DFT results

Formula	Space group	Case	Functional	Remark	Result
orthorhombic HgBe$_{3}$O$_{4}$	Pmn2$_{1}$	-	r2SCAN+rVV10	-	volume 10 Å³/atom
tetragonal Ta$_{4}$Mn$_{5}$CoAl$_{2}$	P$\bar{4}$m2	(113) facet	DFT (r2SCAN)	-	surface energy 2.4 J/m2
Sr3CoNbN4	P-1	-	DFT (r2SCAN)	-	volume 18 Å³/atom
AgNiPS4	C2/m	-	r2SCAN+rVV10	-	density 4.03 g/cm³; energy above competing phases 78 meV/atom; cohesive energy 3.71 eV/atom
trigonal NaLi$_{4}$Sc$_{6}$Cr$_{3}$O$_{6}$(CO$_{3}$)$_{10}$	P$\bar{3}$	-	DFT (r2SCAN)	the magnetic order is undecided	largest atomic moment 2.30 μB; magnetisation 0.06 T; lead of parallel spins over the best other order -143 meV per magnetic atom
rhombohedral InVI$_{3}$	R3c	-	r2SCAN+U+rVV10	-	shear modulus 7 GPa; Young's modulus 20 GPa
monoclinic HgZn$_{4}$Se$_{5}$	C2	(10$\bar{3}$) facet	r2SCAN+rVV10	-	surface energy 0.5 J/m2
tetragonal Co$_{2}$Ge$_{3}$S$_{8}$	P$\bar{4}$	-	DFT (r2SCAN)	-	computed band gap 1.1 eV
Ti3NbGe2	Pmc21	-	DFT (r2SCAN)	-	net moment 0.3 μB/atom
trigonal FeCuC	P$\bar{3}$m1	-	DFT (r2SCAN)	-	computed band gap 0.0 eV
DyLu2Co9	R-3m	-	DFT (r2SCAN)	-	density 10.15 g/cm³; energy above competing phases 2 meV/atom; states at Fermi level 1.01 per eV per atom
triclinic La$_{4}$NiSb$_{5}$	P1	-	r2SCAN+rVV10	-	volume 33 Å³/atom
triclinic Sn$_{3}$NbTe$_{5}$	P1	-	r2SCAN+rVV10	-	volume 31 Å³/atom
monoclinic LaLuTe$_{3}$	P2$_{1}$/m	-	r2SCAN+rVV10	-	energy of formation -1.7 eV/atom
monoclinic Ag$_{3}$InGeO$_{5}$	P2$_{1}$/m	-	DFT (r2SCAN)	-	density 7.35 g/cm³; energy above competing phases 26 meV/atom; cohesive energy 3.98 eV/atom
cubic HfTiMn$_{4}$	F$\bar{4}$3m	spin polarisation off	DFT (r2SCAN)	-	volume 13 Å³/atom
triclinic IrWSe$_{5}$	P1	spin polarisation off	r2SCAN+rVV10	-	energy of formation -0.4 eV/atom
monoclinic YW$_{2}$O$_{6}$	C2/m	-	r2SCAN+U	-	net moment 0.0 μB/atom
orthorhombic ScWAs$_{3}$	Pbcm	-	r2SCAN+rVV10	-	energy of formation -0.5 eV/atom
Hf4CrC5	I4/m	-	DFT (r2SCAN)	-	bulk modulus 231 GPa
MgTaN2	Pnnm	no spin	DFT (r2SCAN)	-	energy of formation -1.3 eV/atom
AgCuF3	P-1	-	r2SCAN+U	-	gain of a spin spiral over the lowest collinear order 0.0 meV per magnetic atom; share of a twist's cost that competing couplings take away 5 %; angle from collinear of the spiral's nearest spins that turn 0.00 °; twist of the spin spiral 0 ° per nm
Ru4As3	Pnma	-	DFT (r2SCAN)	-	shear modulus 64 GPa; Young's modulus 173 GPa
monoclinic MnCoGe$_{2}$	P2$_{1}$/m	-	DFT (r2SCAN)	-	density 6.88 g/cm³; energy above competing phases 66 meV/atom; cohesive energy 4.04 eV/atom; states at Fermi level 0.18 per eV per atom